DFT results

| crystal | space group | method | bulk modulus [GPa] |
|---|---|---|---|
| intermetallic YMgIr | P-62m, No. 189 | DFT-r2SCAN | 100 |